First-principles data

| crystal | symmetry | case | functional | remark | result |
|---|---|---|---|---|---|
| wurtzite GaN | P63mc | Cd on Ga's site next to a vacancy of N, charge +1, spin 1/2, about Cs symmetry, nucleus: Ga with 3 N at 1.89 to 1.90 Å, 3.18 Å from the atom with the most spin, mean of 2 alike | PBEsol on HSE06 geometries | this charge is never the stable one | ⁶⁹Ga nuclear quadrupole coupling eQV_zz/h 77.4 MHz; local spin population from Voronoi analysis 0.133 electrons |
| β-Ga2O3 | C2/m | Sr on Ga's site, charge 0, spin 1/2, on the Ga site with 6 O at a mean 2.00 Å, about C1 symmetry, nucleus: Ga with 6 O at 1.93 to 2.09 Å, 2.09 Å from the atom with the most spin | DD-PBE0 on HSE06 geometries | a lower, rearranged state exists; the sign means little, as η is near 1 | ⁶⁹Ga nuclear quadrupole coupling eQV_zz/h -15.3 MHz |